Computed values

Task: estimate the r²SCAN result for SrIrBe (Imma).
Answer: density 9.03 g/cm³, cohesive energy 4.29 eV/atom and states at Fermi level 0.55 per eV per atom

Task: estimate the r²SCAN+rVV10 result for Rb2LiYBr6 elpasolite.
Answer: density 3.87 g/cm³, energy above competing phases 11 meV/atom and cohesive energy 3.69 eV/atom
As measured, Rb2LiYBr6 (phase not stated) has a density of 3.8 g/cm³ (Ce-doped).